First-principles data

We ran PBEsol on Ta₂ScLuO₈ [P2] and found that its average electron effective mass is 1.71 m_e.